Calculated properties

| formula | space group | system | method | difference between the highest and lowest isomer shifts of the ¹⁹³Ir sites [mm/s] |
|---|---|---|---|---|
| Ba6IrAu | R3 | element: Ir | DFT (r2SCAN) | 0.00 |